Computed values

Th3P4-type Th3Sb4 by r²SCAN+rVV10 => total magnetic moment per atom 0.00 μB/atom
ordered In0.0625Al1.9375GeS [No. 3] by r²SCANh => total magnetic moment per atom 0.00 μB/atom